Calculated properties

| Compound | Space group | Theory | Remark | ΔH_f [eV atom⁻¹] | experiment |
|---|---|---|---|---|---|
| 2H-carborundum | P6₃mc | PBEsol+D3(BJ) | doubtful: it includes the strain energy of another functional's geometry | -0.30 | SiC (3C, F-43m): formation enthalpy -64 kJ/mol |
| tetragonal ordered Ta₀.₅Nb₀.₅Se₄ | P422 | DFT-r2SCAN | doubtful: it includes the strain energy of another functional's geometry | -0.57 | - |
| orthorhombic Hf₂CSi | Imm2 | rev-vdW-DF2 | doubtful: it includes the strain energy of another functional's geometry | -0.33 | - |
| monoclinic ordered AlSb₀.₅P₀.₅ | Cm | MACE-MPA-0+D3(BJ) (machine-learned potential) | - | -0.29 | - |